Simulation summary

We ran PBEsol on AuRa2O3 [Immm, orthorhombic] and found that its DOS within ~0.2 eV of E_F is 0.074 states/eV per atom.
We ran PBEsol on GaNiTa (10-10) [P-62m, hexagonal] (5.4 Å film) and found that its DOS within ~0.2 eV of E_F is 1.029 states/eV per atom.
We ran r2SCAN on AlHf6N [R-3, rhombohedral] and found that its DOS within ~0.2 eV of E_F is 0.733 states/eV per atom.
We ran vdW-DF-cx on the (10-10) surface of Mn2Ga2Si [P-3m1] (10.4 Å film) and found that its DOS within ~0.2 eV of E_F is 0.575 states/eV per atom, its DOS spin polarization near E_F is 12.91 % and its largest atomic spin magnetic moment is 3.526 Bohr magnetons.
We ran PBEsol on In3Zr2Sc (100) [Cmmm, orthorhombic] (6.6 Å film) and found that its DOS within ~0.2 eV of E_F is 1.199 states/eV per atom.
We ran MS-PBEl on CoCaSi [P4/nmm, tetragonal] and found that its DOS within ~0.2 eV of E_F is 0.504 states/eV per atom.
When Al2Pd5Y (100) [I4/mmm, tetragonal] (6.1 Å film) is calculated with r2SCAN (remark: doubtful), the DOS within ~0.2 eV of E_F is 0.290 states/eV per atom.
We ran PBEsol on Cr3N2 (0001) [R-3c, rhombohedral] (9.4 Å film) and found that its DOS within ~0.2 eV of E_F is 0.857 states/eV per atom.